Computed values

Ga3SeTe2, Sb at the Te position (Sb_Te) (site 4 of 4) in a sheet, 8.33% Sb / DFT-PBEsol / out-of-plane distance between the outermost atoms: 5.532 angstrom / average of the 3 shortest interatomic distances from the doping site: 2.643 angstrom / relative change in area per atom: -1.096 %
Bi3SbTe6, neutral Te vacancy (site 5 of 6) in a sheet, 20-atom cell / DFT-PBE / out-of-plane distance between the outermost atoms: 7.484 angstrom / average displacement of first-nearest-neighbor atoms away from the defect site: -0.069 angstrom / greatest distance moved by any host atom: 0.212 angstrom
F4GaRb, slab model of the (100) surface, about 7 Å thick (on the ordered crystal's own axes), with H for the outermost F / DFT (LDA) (remark: doubtful) / out-of-plane distance between the outermost atoms: 7.056 angstrom / substituent–host nearest-neighbor distance in the film: 1.526 angstrom
MoSeTe, neutral antisite Mo on the Se sublattice (Mo_Se) in a sheet, 36-atom cell / DFT-PBEsol / out-of-plane distance between the outermost atoms: 3.569 angstrom / average displacement of first-nearest-neighbor atoms away from the defect site: 0.012 angstrom / greatest distance moved by any host atom: 0.072 angstrom
Cu, (0001) film, about 10 Å thick, with Au for the outermost Cu / DFT-PBEsol (remark: doubtful) / out-of-plane distance between the outermost atoms: 8.988 angstrom / substituent–host nearest-neighbor distance in the film: 2.844 angstrom
ordered AlSe0.5S0.5, Cd at the Al position (Cd_Al) (next to 1 Al and 3 S) in a sheet, 4.17% Cd / DFT-PBEsol / out-of-plane distance between the outermost atoms: 4.860 angstrom / average of the 4 shortest interatomic distances from the doping site: 2.567 angstrom / relative change in area per atom: 1.345 %
AsGeSe, neutral vacancy on the Ge sublattice (V_Ge) (site 1 of 2) in a sheet, 24-atom cell / DFT-r2SCAN / out-of-plane distance between the outermost atoms: 3.646 angstrom / average displacement of first-nearest-neighbor atoms away from the defect site: -0.553 angstrom / greatest distance moved by any host atom: 0.919 angstrom
AuCoH4O4 (P-1), two-dimensional structure, 1 layer / rVV10 / out-of-plane distance between the outermost atoms: 3.868 angstrom
Au, slab model of the (111) surface, about 12 Å thick, with Ag for the outermost Au / DFT-PBEsol (remark: doubtful) / out-of-plane distance between the outermost atoms: 9.397 angstrom
BiSSc3Se2Te3, neutral vacancy on the Se sublattice (V_Se) (next to 2 Bi and 4 Sc) in a sheet, 20-atom cell / DFT-PBE / out-of-plane distance between the outermost atoms: 6.697 angstrom / average displacement of first-nearest-neighbor atoms away from the defect site: -0.004 angstrom / greatest distance moved by any host atom: 0.415 angstrom
GeSe, Al at the Ge position (Al_Ge) in a sheet, 5.56% Al / DFT-PBEsol / out-of-plane distance between the outermost atoms: 2.921 angstrom / average of the 3 shortest interatomic distances from the doping site: 2.523 angstrom / relative change in area per atom: -0.795 %
MoS2, neutral vacancy on the Mo sublattice (V_Mo) in a sheet, under -2.4% of biaxial strain in its plane, 36-atom cell / DFT-PBE / out-of-plane distance between the outermost atoms: 3.180 angstrom / average displacement of first-nearest-neighbor atoms away from the defect site: 0.006 angstrom / greatest distance moved by any host atom: 0.041 angstrom
AsClInLu, neutral vacancy on the Cl sublattice (V_Cl) in a sheet, 36-atom cell / DFT-PBEsol / out-of-plane distance between the outermost atoms: 4.918 angstrom / average displacement of first-nearest-neighbor atoms away from the defect site: 0.023 angstrom / greatest distance moved by any host atom: 0.023 angstrom
Br2Fe, Cu at the Fe position (Cu_Fe) in a sheet, 8.33% Cu / DFT-PBEsol / out-of-plane distance between the outermost atoms: 3.007 angstrom / average of the 6 shortest interatomic distances from the doping site: 2.588 angstrom / relative change in area per atom: 0.622 %
GaTe, neutral vacancy on the Te sublattice (V_Te) in a sheet, 36-atom cell / DFT-PBE / out-of-plane distance between the outermost atoms: 5.333 angstrom / average displacement of first-nearest-neighbor atoms away from the defect site: -0.288 angstrom / greatest distance moved by any host atom: 0.355 angstrom
LiSbSe2, Sn at the Sb position (Sn_Sb) in a sheet, under +1% of biaxial strain in its plane, 12.5% Sn / DFT-PBEsol (remark: doubtful: the k-mesh, or the interpolation on it, may be too coarse) / out-of-plane distance between the outermost atoms: 8.758 angstrom / average distance from the dopant site to its nearest neighbor: 2.576 angstrom
Sb2SeTe2, As substituting for Te (6-fold site) in a sheet, 7.14% As / DFT-PBEsol / out-of-plane distance between the outermost atoms: 7.267 angstrom / average of the 6 shortest interatomic distances from the doping site: 2.945 angstrom / relative change in area per atom: -0.796 %
S4Se2W3, Sb at the Se position (Sb_Se) in a sheet, 25% Sb / DFT-PBE / out-of-plane distance between the outermost atoms: 3.673 angstrom / average of the 3 shortest interatomic distances from the doping site: 2.803 angstrom / relative change in area per atom: -0.130 %
NbS2, neutral vacancy on the Nb sublattice (V_Nb) in a sheet, 36-atom cell / DFT-PBEsol / out-of-plane distance between the outermost atoms: 3.292 angstrom / average displacement of first-nearest-neighbor atoms away from the defect site: 0.146 angstrom / greatest distance moved by any host atom: 0.146 angstrom
GeIn2Te4, neutral antisite Ge on the In sublattice (Ge_In) in a sheet, 28-atom cell / DFT-r2SCAN / out-of-plane distance between the outermost atoms: 10.43 angstrom / average displacement of first-nearest-neighbor atoms away from the defect site: -0.006 angstrom / greatest distance moved by any host atom: 0.103 angstrom
HfSeTe, neutral vacancy on the Te sublattice (V_Te) in a sheet, 48-atom cell / DFT-PBEsol / out-of-plane distance between the outermost atoms: 3.503 angstrom / average displacement of first-nearest-neighbor atoms away from the defect site: 0.350 angstrom / greatest distance moved by any host atom: 0.351 angstrom
ordered W0.5Mo0.5SSe, Cl at the Se position (Cl_Se) in a sheet, under +2.25% of biaxial strain in its plane, 12.5% Cl / DFT-PBEsol / out-of-plane distance between the outermost atoms: 3.314 angstrom / average of the 3 shortest interatomic distances from the doping site: 2.494 angstrom / relative change in area per atom: 0.000 %
NiSi2, (111) film, about 9 Å thick, with W for the outermost Si / DFT-PBEsol / out-of-plane distance between the outermost atoms: 7.972 angstrom / substituent–host nearest-neighbor distance in the film: 2.387 angstrom
ordered VCl1.5Br1.5, two-dimensional structure / DFT-r2SCAN / out-of-plane distance between the outermost atoms: 2.813 angstrom
CILa, neutral vacancy on the La sublattice (V_La) in a sheet, 24-atom cell / DFT-PBEsol / out-of-plane distance between the outermost atoms: 7.421 angstrom / average displacement of first-nearest-neighbor atoms away from the defect site: 0.166 angstrom / greatest distance moved by any host atom: 0.324 angstrom
GaS, neutral vacancy on the Ga sublattice (V_Ga) in a sheet, 36-atom cell / DFT-PBEsol / out-of-plane distance between the outermost atoms: 4.855 angstrom / average displacement of first-nearest-neighbor atoms away from the defect site: -0.305 angstrom / greatest distance moved by any host atom: 1.296 angstrom
WS2, V substituting for W in a sheet, 25% V / DFT-PBEsol / out-of-plane distance between the outermost atoms: 3.122 angstrom / average of the 6 shortest interatomic distances from the doping site: 2.346 angstrom / relative change in area per atom: 0.405 %
MoS4Se2W2, neutral vacancy on the S sublattice (V_S) (site 2 of 4) in a sheet, 27-atom cell / DFT-PBEsol / out-of-plane distance between the outermost atoms: 3.289 angstrom / average displacement of first-nearest-neighbor atoms away from the defect site: -0.027 angstrom / greatest distance moved by any host atom: 0.075 angstrom
Cl3Cr2F3, Co at the Cr position (Co_Cr) in a sheet, 25% Co / DFT-PBEsol / out-of-plane distance between the outermost atoms: 2.427 angstrom / average of the 3 shortest interatomic distances from the doping site: 2.035 angstrom / relative change in area per atom: 0.502 %
ordered Sb2S1.5Te1.5, neutral vacancy on the S sublattice (V_S) (3-fold site) in a sheet, 20-atom cell / DFT-PBE / out-of-plane distance between the outermost atoms: 7.150 angstrom / average displacement of first-nearest-neighbor atoms away from the defect site: -0.055 angstrom / greatest distance moved by any host atom: 0.250 angstrom
BaHCl, (100) film, about 9 Å thick, with Ca for the outermost Ba / DFT-PBEsol / out-of-plane distance between the outermost atoms: 6.292 angstrom / substituent–host nearest-neighbor distance in the film: 2.188 angstrom
MoTe4Ti, Bi at the Ti position (Bi_Ti) in a sheet, 16.7% Bi / DFT-PBEsol / out-of-plane distance between the outermost atoms: 4.469 angstrom / average of the 8 shortest interatomic distances from the doping site: 3.114 angstrom / relative change in area per atom: 1.964 %